{"formula": "Mg3Sn2P4Te", "sg": "P1, no. 1", "xc": "r2SCAN with spin-orbit coupling", "share of the conduction edge's spins on one axis in r2SCAN [%]": 54, "overall share of the conduction edge's spins on one axis in r2SCAN [%]": 54, "valley splitting of the valence edge in r2SCAN [meV]": 0.000}
{"formula": "MgZn2BeTe4", "sg": "I-4, no. 82", "xc": "r2SCAN with spin-orbit coupling", "share of the conduction edge's spins on one axis in r2SCAN [%]": 50, "overall share of the conduction edge's spins on one axis in r2SCAN [%]": 50, "valley splitting of the valence edge in r2SCAN [meV]": 0.000}